[PBEsol] Cd2SiTe4 in I-42m: bulk modulus B0 = 26 GPa